Calculated properties

Within DD-r2SCAN, the P_N–F_i pair in GaN (ground-state configuration in each charge state) (remark: not checked against measurements) is found to have an Ω_rel for q = +1 with EF at the valence-band maximum of 21.5 Å^3, a V_rel (q = +1, EF = CBM) of 27.5 Å^3, a slope of defect formation energy vs. (001) biaxial tensile strain, charge state +1, Fermi level at VBM of -396 meV/%, a strain derivative of the defect formation energy for uniaxial stress along [100] (tensile strain positive), charge state +1, EF at the VBM, minimum over defect orientations of -167 meV/% and an upper limit over orientations of the formation energy vs. tensile strain slope, uniaxial stress along [100], charge +1, Fermi energy at the valence band edge of -116 meV/%.
Rh_Si in 3C-SiC in F-43m (ground-state configuration in each charge state) was studied in hybrid DFT (HSE06) (remark: not checked against measurements), where its V_rel (q = 0) equals 4.9 Å^3, its biaxial strain coefficient of the defect formation energy ((001) plane, tensile positive), lowest value over all orientations, charge state 0 equals -126 meV/%, its biaxial strain coefficient of the defect formation energy ((001) plane, tensile positive), highest value over all orientations, charge state 0 equals -30 meV/%, its dE_f/dε for uniaxial stress ∥ [110] (ε > 0 in tension, q = 0, min. over orientations) equals -67 meV/% and its strain sensitivity of the defect formation energy under [110] uniaxial tensile stress, signed maximum over orientations (q = 0) equals -16 meV/%.
Within hybrid DFT (HSE06), the H_i–O_i pair in alpha-quartz SiO2 (ground-state configuration in each charge state) (remark: not checked against measurements) is found to have an Ω_rel for q = -1 with EF at the valence-band maximum of 20.8 Å^3, a V_rel (q = -1, EF = CBM) of 4.0 Å^3, a slope of defect formation energy vs. (001) biaxial tensile strain, charge state -1, Fermi level at VBM of -68 meV/%, a strain derivative of the defect formation energy for uniaxial stress along [100] (tensile strain positive), charge state -1, EF at the VBM, minimum over defect orientations of -48 meV/% and an upper limit over orientations of the formation energy vs. tensile strain slope, uniaxial stress along [100], charge -1, Fermi energy at the valence band edge of -4 meV/%.
Within hybrid DFT (HSE06), the C_O–V_O pair in monoclinic HfO2 in P2_1/c (lowest-energy state along the hop path) (remark: not checked against measurements) is found to have a V_rel (q = 0) of 4.4 Å^3.
Within DFT (r2SCAN), Cl_i in Zr3Al in Pm-3m is found to have a defect relaxation volume (216-site supercell) of 26.1 Å^3 and a nearest defect atom–Zr distance of 2.41 Å.
Within DFT (r2SCAN), Ta_Hf in ordered Hf0.5Zr0.5O2 in Pc (ordered phase of the alloy, minimum-energy defect configuration at each q) (remark: not checked against measurements) is found to have an Ω_rel for q = +1 with EF at the valence-band maximum of -3.3 Å^3, a V_rel (q = +1, EF = CBM) of -1.2 Å^3, a slope of defect formation energy vs. (001) biaxial tensile strain, charge state +1, Fermi level at VBM of 51 meV/% and a linear coefficient of E_f(ε) for uniaxial stress in the [100] direction, ε > 0 in tension, charge state +1, εF at the VBM of -12 meV/%.
H_i in GaP (lowest-energy state along the hop path) was studied in DFT (PBEsol) (remark: not checked against measurements), where its Ω_rel for q = +1 with EF at the valence-band maximum equals 11.8 Å^3 and its V_rel (q = +1, EF = CBM) equals 8.4 Å^3.
Within hybrid DFT (HSE06), Ta_i in Si (ground-state configuration in each charge state) (remark: the spin is unsure) is found to have an Ω_rel for q = +1 with EF at the valence-band maximum of 8.9 Å^3, a V_rel (q = +1, EF = CBM) of 6.1 Å^3, a slope of defect formation energy vs. (001) biaxial tensile strain, charge state +1, Fermi level at VBM of -68 meV/% and a linear coefficient of E_f(ε) for uniaxial stress in the [110] direction, ε > 0 in tension, charge state +1, εF at the VBM of -32 meV/%.